Simulation summary

We ran RPBE//r²SCAN+rVV10 on the removal of one surface atom as SiI2(g) on silicon (111) surface, initially bare with a (2×2) adatom and rest-atom structure, with 7.8 × 10¹⁴ I atoms/cm² adsorbed (1.53 nm² slab cell) (remark: not checked against measurements; a rebuilt layer, which a real surface needn't reach; an upper bound) and found that its E_rem, lowest value among the sites found, any ligands sourced from the surface is 0.39 eV.
When AlCl3 adsorbed on Al-terminated Al3Ta(110) precovered with 8.6 Cl per nm² (1.4 nm² cell) is calculated with r²SCAN+rVV10//rev-vdW-DF2 (remark: the same calculation in rev-vdW-DF2 missed its lab check on clean surfaces; the surface itself rearranges; the layer rearranges into a higher form than its reference, and a lower one may exist; an adsorbed state may be short-lived; the layer has a lower arrangement that the search missed; may include a further rebuilding of the surface), the adsorption energy, with more negative values meaning stronger binding is 0.21 eV and the ΔE_ads relative to the clean surface (positive = weaker adsorption) is 2.65 eV.
When an O atom (neighbours Ga at 1.89 Å (which has 3 O), In at 2.14 Å (5 O), In at 2.29 Å (5 O), In at 2.29 Å (6 O); 2.27 Å from the defect) at an O vacancy (charge 0; the missing O was bonded to 2 In and 1 Ga; nearest metals Ga at 1.5 Å, In at 1.6 Å, In at 2.3 Å, In at 3.2 Å and In at 3.5 Å) in amorphous In-Ga-Zn oxide (In:Ga:Zn = 10:1:1) (1 eV broadening, energy scale calibrated to ZnO's measured peak) is calculated with LAK with a full core hole on r²SCAN geometries (remark: such values missed their lab check; a learned potential made the glass), the oxygen K-edge XAS onset (0.25 Mb cross-section threshold) is 531.41 eV, the O K-edge absorption centroid position in the 528–548 eV window is 538.41 eV, the O K-edge XAS peak position (1st of 3 peaks) is 534.2 eV, the E_peak (O K-edge XAS, 2nd of 3 peaks) is 541.3 eV and the O K-edge XANES peak position (peak 3 of 3) is 544.6 eV.
When O adatom on Ru(101̄5) precovered with 11.8 O atoms per nm² (slab cell with a surface area of 1.35 nm²) is calculated with rev-vdW-DF2 (remark: the layer rearranges into a higher form than its reference, and a lower one may exist; the search may have missed a lower arrangement of the layer), the d_min(O–Ru), adsorbate O to surface Ru is 2.03 angstrom.
When a ferroelectric o-phase (Pca21) Hf₀.₅Zr₀.₅O₂ (001) layer between two grounded Ti-terminated TiN (111) contacts (8 cation planes (ordered alloy), rock-salt TiN under strain to fit the film, abrupt single-domain interfaces, polarization taken relative to cubic fluorite, top interface missing 1/2 O per outermost cation, polarized away from the top interface) is calculated with PBEsol on r²SCAN+rVV10 geometries (remark: not checked against measurements; the film became distorted at an interface), the out-of-plane electric field Ez inside the film (negative if antiparallel to P) is -3.5 MV/cm.
We ran ωB97M-V//r²SCAN+rVV10 on the reaction YBr2* + F* + SiBr4(g) → YBr3* + SiFBr3(g) at a top Y atom (originally bonded to 8 F) on YF₃ surface with (010) orientation (1.66 nm² slab cell) (remark: not checked against measurements) and found that its energy change on ligand uptake is -0.47 eV.
We ran DFT (PBEsol) on the band of the bend of OH bonded to two Hf (mixed with the Hf-O stretch of OH bonded to two Hf; the 3rd highest in wavenumber of 3 such; one mode per cell) at the reacting site after the step O-H* + O-MoO2Cl* → (O)2MoO2* + HCl (earlier: MoO2Cl2 binds at O-H and loses Cl as HCl) on hydroxylated monoclinic HfO2(001), with 7.6 bridging OH per nm² (1.1 nm² cell) (remark: not checked against measurements; the product may have lower forms; less sure, as it couples to atoms that were held; rough, from few k-points) and found that its IR intensity per cell summed over both in-plane directions is 240 km/mol.
We ran r2SCAN meta-GGA on Cl interstitial in 1:1:4 (In:Ga:Zn) amorphous In-Ga-Zn oxide (charge -1, as a chloride ion, with Cl bonded to Zn at 2.32 Å, Zn at 2.67 Å) (remark: a learned potential made the glass) and found that its highest harmonic LVM wavenumber of the defect in a rigid host is 244 1/cm and its Bader charge q_Bader of that Cl is -0.69 e.
We ran r²SCAN ΔSCF on r²SCAN+rVV10 geometries on a surface O atom (bonded to 2 Al, and to W of the adsorbate; 0.2 Å above the adsorbate-free surface's top heavy atom) beside reacted WOCl4 (split into Cl2OW (on Al and O) and 2 × Cl (on Al)) on clean α-Al₂O₃(0001) (0.73 nm⁻² coverage) (remark: its lab check passed, but had no case like this; other products may be lower) and found that its O 1s core ionization energy (relative to the vacuum level of the surface with no adsorbate, calibrated using one experimental peak) is 536.91 eV, its O 1s BE shift from the substrate signal is 1.57 eV, its ΔBE_initial(O 1s) vs. substrate peak is 1.94 eV and its final-state contribution to the O 1s core-level shift relative to the substrate peak is -0.37 eV.
We ran r²SCAN ΔSCF on HSE06 geometries on an O atom (bonded to 1 Al at 1.78 Å and 2 Ga at 1.87 to 2.08 Å; 2.1 Å from the defect's centre; 0.4 Å into the amorphous Al2O3 from the interface) at a Ga dangling bond (backed by two As and one O) (charge -1; 0.1 Å into the GaAs from the interface) in a stack of Al₂O₃ on GaAs(001) with Ga termination (remark: atoms' shifts narrowly missed their lab check; one small model of the interface) and found that its O 1s core-level shift relative to the same atom in the defect-free structure is -1.04 eV.
When a surface Al atom (bonded to 3 N, and to Cl of the adsorbate; 1.7 Å below the adsorbate-free surface's top heavy atom; one of 3 alike) beside intact adsorbed SiCl4 on (0001)-oriented AlN with three-quarters of a monolayer of fluorine atoms, referenced to the topmost aluminum layer (1.00 nm⁻² coverage) is calculated with PBEsol ΔSCF on r²SCAN+rVV10 geometries (remark: its lab check passed, but had no case like this; the slab has an unscreened polarization field; the slab's own field lowers the top's lines by roughly 0.55 eV against the substrate's; its calibration, in a metal, may not carry over; at best metastable, as a reacted form is lower; a bond of the surface opens), the Al 2p3/2 core ionization energy (relative to the vacuum level of the surface with no adsorbate, calibrated using one experimental peak) is 80.35 eV.
We ran DD-RSH-CAM on a Cu interstitial defect in alpha-niobium dioxide (remark: this charge state isn't settled) and found that its closest copper–oxygen distance, charge state +3 is 1.97 angstrom, its closest copper–oxygen distance, charge state +2 is 1.95 angstrom and its closest copper–oxygen distance, charge state -1 is 1.98 angstrom.
When the reaction Al(hfac)I* → AlI* + hfac* on Al/Cu-terminated η2-CuAl(001) (axes b < c < a) (hfac: hexafluoroacetylacetonate) is calculated with RPBE//rev-vdW-DF2 (remark: this method puts whole depositions too far uphill), the ΔE_rxn (species adsorbed separately) is 0.72 eV.
We ran PBEsol on r²SCAN+rVV10 geometries on a shorted capacitor of polar (Pca21) ZrO2 (111) between Ru(0001) electrodes (6 cation planes thick, hcp Ru strained to fit the film, abrupt single-domain model, polarization counted from cubic fluorite, with 1/2 F added for each outermost cation at its top interface) (remark: not checked against measurements; rough, as the potential in the film isn't linear) and found that its difference in average electron barrier height of the two interfaces (polarization up minus down) is 0.04 eV.
When an O atom (neighbours Ga at 1.83 Å (which has 3 O), Ga at 1.86 Å (4 O), In at 2.31 Å (6 O); 2.58 Å from the defect) at an O vacancy holding one H (charge -1; as H on metal; the missing O was bonded to 1 In and 2 Ga; nearest metals Ga at 1.7 Å, In at 2.0 Å, Ga at 3.0 Å, Ga at 3.5 Å and Ga at 3.5 Å) in amorphous In-Ga oxide (In:Ga = 1:1) is calculated with LAK on r²SCAN geometries (remark: such values missed their lab check; a learned potential made the glass; it may ionize in a larger cell; metals trap two of the electrons, and in HSE06 such forms are almost never as stable as charge +1; includes a lasting rearrangement of the glass), the ¹⁷O QCC (C_Q) is 4.68 MHz and the asymmetry ηQ of the quadrupole coupling tensor is 0.39.
When an O atom (bonded to 1 In and 2 Ga; 3.09 Å from the defect) at an O vacancy with two H 3.5 and 4.1 Å away (charge 0; as two H on metals; the missing O was bonded to 1 In and 2 Ga; the metals nearest to the vacant site are Ga at 2.0 Å, In at 2.0 Å, Ga at 2.3 Å, In at 3.0 Å and In at 3.5 Å) in amorphous oxide of In and Ga in the atomic ratio 1:2 is calculated with r2SCAN meta-GGA (remark: not checked against measurements; a learned potential made the glass; with the core hole its sign may differ), the initial-state contribution to the O 1s binding energy shift from the average over O atoms in the defect-free film is 0.02 eV and the initial-state contribution to the O 1s binding energy shift, referenced to the same atom with no defect present is -0.15 eV.
We ran HSE06 hybrid DFT on a Ru-on-Ge substitution in cristobalite-like germanium diselenide in I4̄2d and found that its closest ruthenium–selenium distance, charge state +1 is 2.29 angstrom, its off-center distance of the Ru dopant, charge state +1 is 0.01 angstrom, its closest ruthenium–selenium distance, charge state 0 is 2.31 angstrom, its off-center distance of the Ru dopant, charge state 0 is 0.01 angstrom, its closest ruthenium–selenium distance, charge state -1 is 2.34 angstrom and its off-center distance of the Ru dopant, charge state -1 is 0.25 angstrom.
We ran rev-vdW-DF2//r²SCAN+rVV10 on the reaction O-V(NMe2)3* → O-VH(NMe2)2* + MeN=CH2 (β-hydride elimination; following O-H* + V(NMe2)4 → O-V(NMe2)3* + HNMe2; the grafted V is bonded to one O of the surface) on alpha-cristobalite SiO₂ (101) surface, single silanol coverage 4.9 /nm² (in-plane supercell area 1.63 nm²) (remark: not checked against measurements; the reference surface isn't in its lowest form) and found that its activation barrier from the start of the path is 2.15 eV, its energy barrier of the reverse surface reaction, from adsorbed products is 0.67 eV and its overall reaction barrier, maximum energy rise from any state to a subsequent state, including product desorption is 2.29 eV.
We ran PBEsol on r²SCAN geometries on an Ag-on-B substitution in NbB₂ (niobium diboride) in P6/mmm (remark: not checked against measurements) and found that its solution energy of Ag relative to bulk Ag and bulk B is 4.74 eV.
We ran PBEsol on r²SCAN+rVV10 geometries on WZ Al₀.₇₅Y₀.₂₅N(0001) between (0001)-oriented cobalt plates with no voltage across them (single-domain film 8 cation planes thick, atomically sharp interfaces, less abundant cation ordered in zigzag chains, hexagonal close-packed cobalt strained to match the film) (remark: the same calculation in r2SCAN+rVV10 missed its lab check; includes any change in the interface's bonding) and found that its Φn(P away from electrode) − Φn(P toward electrode) is -0.25 eV.
When a Li-on-Mg substitution in ordered Mg₀.₅Zn₀.₅O in Pmc2₁ (ordered alloy, under the most favorable growth conditions for the defect, Δμ_Li = -2.48 eV and Δμ_Mg = -4.85 eV relative to the elemental phases) is calculated with r²SCAN with HSE06 band edges + a polaron self-interaction correction (remark: the host itself is unstable; the chemical potentials are unsure; not checked against measurements), the defect formation energy at the valence band maximum (q = 0) is 1.39 eV.
When Pd on Pb's site in tetragonal PbTiO3 in P4mm is calculated with r2SCAN meta-GGA, the Bader charge of the Pd atom in charge state 0 is 0.83 e and the Bader charge of the Pd atom in charge state -2 is 0.18 e.
We ran optB88-vdW//rev-vdW-DF2 on the reaction MoCp(CO)2(NO)(g) + 4 O2(g) → Mo(s) + 4 CO2(g) + 3 CO(g) + 5/2 H2(g) + 1/2 N2(g) (remark: this method missed its lab check, putting depositions too far uphill) and found that its ΔEel for the reaction is -14.34 eV, its reaction free energy at 200 °C with each gas at 1 bar is -17.97 eV, its reaction free energy at 300 °C with each gas at 1 bar is -18.62 eV and its reaction free energy at 400 °C with each gas at 1 bar is -19.27 eV.
We ran TASK on r²SCAN geometries on the R3m phase of InGaZnO₄ with fluorine impurities occupying 1% of the oxygen lattice sites (4.9×10²⁰ per cm³) (Ga and Zn each in their own layers, supercell of neutral dopants, 3m dopant site with 1 Ga and 3 Zn nearest neighbors, lattice constants from undoped r2SCAN, SOC not included) (remark: not checked against measurements; another form is close in energy, and other methods may prefer it) and found that its scattering potential of the dopant for conduction electrons (product of cell volume and r.m.s. matrix element, wave vector change 0.50 Å⁻¹, 0.80 eV from the band edge) is 57 eV Å³.
We ran DFT-LDA on polar orthorhombic (Pca21) HfO₂ with Y on 12.5% of the cation sites and compensating vacancies on 3.12% of the O sites ((111) thin film, -2% epitaxial strain, one Hf₂₈Y₄O₆₂ SQS supercell, lowest unconstrained path found for ferroelectric switching of 32 f.u.) (remark: not checked against measurements) and found that its polarization reversal barrier is 54.7 meV per formula unit.
We ran LAK ΔSCF on r²SCAN geometries on a Ga atom (with a share of the trapped electrons; neighbours O at 1.89, 1.91 and 1.92 Å; nearest metal Zn at 2.45 Å; 3.36 Å from the defect) at interstitial H (charge -1; as a hydroxyl; nearest metals Zn at 2.5 Å, Zn at 2.6 Å, Ga at 2.7 Å, In at 2.9 Å and Zn at 3.0 Å) in amorphous multicomponent oxide with In, Ga and Zn cations in a mole ratio of 1:1:2 (remark: not checked against measurements; a learned potential made the glass; metals trap two of the electrons, and in HSE06 such forms are almost never as stable as charge +1; includes a lasting rearrangement of the glass; without the cell's charged background, about 0.2 eV higher per unit of positive charge) and found that its Ga 2p binding energy relative to the average for gallium in the defect-free film is -0.64 eV.
When an O atom (bonded to 3 Ga; 3.28 Å from the defect) at an O vacancy (charge 0; the missing O was bonded to 1 In and 2 Ga; nearest metals In at 1.8 Å, Ga at 1.8 Å, Ga at 3.0 Å, Ga at 3.1 Å and Ga at 3.5 Å) in amorphous oxide of In and Ga in the atomic ratio 1:5 is calculated with LAK on r²SCAN geometries (remark: such values missed their lab check; a learned potential made the glass), the ¹⁷O QCC (C_Q) is 5.13 MHz.
We ran DLPNO-CCSD(T)/CBS//B3LYP-D4 plus ωB97M-V/SMD solvation on Si–Sn bond cleavage in SiH₂(OH)-SnH₃ (a cluster model of SiGeSn) by F⁻ in aqueous solution (1 M etchant, 3 more waters treated explicitly, associative channel) (remark: this method missed its lab check; no saddle was found, so a constrained structure stands in for it; in ωB97M-V/SMD it lies below a neighboring minimum, so is no barrier from that side) and found that its G_rel(TS2) at 25 °C (Si–Sn bond rupture, isolated reactants = 0) is 33.6 kJ mol⁻¹.
We ran r2SCAN meta-GGA on the 11 non-hydroxyl O atoms (those within 4 Å of the defect) at interstitial H (charge +1; as a hydroxyl; nearest metals Ga at 2.5 Å, Ga at 2.5 Å, Ga at 2.8 Å, Ga at 2.8 Å and In at 3.0 Å) in amorphous multicomponent oxide with In, Ga and Zn cations in a mole ratio of 1:4:1 (remark: not checked against measurements; a learned potential made the glass; without the cell's charged background, about 0.2 eV higher per unit of positive charge) and found that its average initial-state O 1s core-level binding energy shift relative to the same atoms in the defect-free structure is 0.09 eV.
We ran rev-vdW-DF2 with HSE06 band edges on a Pd-on-Cd substitution in ordered Mg₀.₇₅Cd₀.₂₅Te in P4̄3m (ordered compound, μi set to the pure elements) (remark: not checked against measurements) and found that its ΔHf (EF = E_VBM + Eg/2) is 2.00 eV and its favored charge state for the Fermi level at the gap center is -1 e.
When ZnS (wurtzite), Mg content 4.17% of cation sites (cell and ions relaxed to zero stress, single Zn₄₆Mg₂S₄₈ SQS cell) is calculated with HSE06 hybrid DFT (remark: not checked against measurements), the a is 3.842 angstrom and the c lattice parameter is 6.287 angstrom.
We ran r²SCAN+rVV10 on ZrS2 in P-3m1 (1T polytype, in shear on (0001) along [-1100], other stresses relaxed) (remark: the indices depend on the axes' setting, which may be turned 180° about c from the usual one) and found that its τ_true(γ = 1.4%) is 0.14 GPa, its τ_true(γ = 3.5%) is 0.37 GPa, its τ_true(γ = 7%) is 0.70 GPa, its τ_true(γ = 10.5%) is 0.87 GPa, its τ_true(γ = 12.2%) is 0.89 GPa and its τ_true(γ = 14%) is 0.88 GPa.